Calculated properties

At the hybrid DFT (HSE06) level, Lu6TeO12 (space group R-3) shows a lowest zone-center optical phonon frequency (negative if imaginary) of 85.54 cm⁻¹.